{"compound": "tetragonal BiZn2Y5", "space_group": "I4/mcm", "system": "substitutional indium on the zinc site, substituted fraction x = 1/8", "method": "r2SCAN+SOC", "density of states N(E) averaged over approximately EF ± 0.4 eV [states/eV per atom]": 0.821}
{"compound": "hexagonal Rh3BaGe2", "space_group": "P6/mmm", "system": "substitutional lanthanum on the barium site, substituted fraction x = 1/6", "method": "vdW-DF3-opt1", "remark": "doubtful: it includes the strain energy of another functional's geometry", "ΔE_sub [eV]": -0.95}
{"compound": "monoclinic Fe2Te3Se", "space_group": "Pm", "system": "neutral missing selenium atom, pure-element reservoirs, 24-atom supercell", "method": "PET-OMat-S (machine-learned potential)", "formation energy E_f [eV]": 2.73}
{"compound": "rhombohedral Pt2RbSe3", "space_group": "R-3m", "system": "substitutional phosphorus on the selenium site, substituted fraction x = 1/12", "method": "DFT-PBEsol", "calculated highest occupied to lowest unoccupied eigenvalue gap [eV]": 0.000}
{"compound": "triclinic NbTaHf4Se6Te6", "space_group": "P1", "method": "r2SCAN+D3(BJ)", "Nb–neighbour distance averaged over the 6 closest atoms [Å]": 2.726}
{"compound": "L10 AuCu", "space_group": "P4/mmm", "system": "Si substituting for Au, 1 in 16", "method": "DFT (LDA)", "density of states N(E) averaged over approximately EF ± 0.4 eV [states/eV per atom]": 0.294}
{"compound": "tetragonal SnTiBa2S6", "space_group": "P4mm", "method": "WC", "calculated VBM–CBM gap [eV]": 0.00}
{"compound": "monoclinic TlBeBr3", "space_group": "C2/m", "method": "GW (G0W0@r2SCAN)", "calculated lowest direct bandgap [eV]": 5.906}